DFT results

* Si dangling bond (backed by three O) with added CH3 near the interface of SiO2 on Si(001), 3.1 Å deep in a-SiO2, measured from interface 1: DFT-HSE06 (remark: one site in one model; shallow levels aren't counted; a lower structure may be missing) equilibrium charge state for any Fermi level position in the Si gap 0.00 e
* a Si dangling bond (backed by two Si and one O) with Sb in place of the Si near the interface of HfO2/SiO2 on Si(001), 0.6 Å into the Si from interface 1, the upper (001) face of Si against SiO2: DFT-r2SCAN (remark: one site in one model; shallow levels aren't counted) equilibrium charge state for any Fermi level position in the Si gap 0.00 e